G₀W₀@HSE06 with spin-orbit coupling gives LiN₄Nb₂Ta in Pnnm an E_inv (G0W0, negative for inverted bands) of -0.53 eV, a classification margin from one-shot GW of 0.53 eV and a persistent inversion energy in the single-shot GW approximation of -0.53 eV.